Calculated properties

| formula | case | method | remark | electronic contribution to the mean static polarizability [Å³] |
|---|---|---|---|---|
| gaseous Hf(NMe2)2(OH)2 | name: bis(dimethylamido)dihydroxohafnium | ωB97M-V without VV10//ωB97X-D3(BJ) | not checked against measurements | 17.8 |
| gaseous Si(nPr)(OMe) | name: methoxo(propyl)silicon | ωB97M-V without VV10//ωB97X-D3(BJ) | not checked against measurements | 13.1 |
| gaseous TiCp(OMe) | name: (cyclopentadienyl)(methoxo)titanium | ωB97M-V without VV10//ωB97X-D3(BJ) | not checked against measurements | 16.1 |
| gaseous TiF2Cl2 | name: dichlorodifluorotitanium | ωB97M-V without VV10//ωB97X-D3(BJ) | not checked against measurements | 9.36 |
| gaseous SbHMe2 | name: hydridodimethylantimony | ωB97M-V without VV10//ωB97X-D3(BJ) | not checked against measurements | 10.7 |
| gaseous TaH2F | name: fluorodihydridotantalum | ωB97M-V without VV10//ωB97X-D3(BJ) | not checked against measurements | 7.61 |
| gaseous MgCl(NHtBu) | name: (tert-butylamido)chloromagnesium | ωB97M-V without VV10//ωB97X-D3(BJ) | not checked against measurements | 14.2 |
| gaseous Ni(OAc) | name: (acetato)nickel | ωB97M-V without VV10//ωB97X-D3(BJ) | not checked against measurements | 8.16 |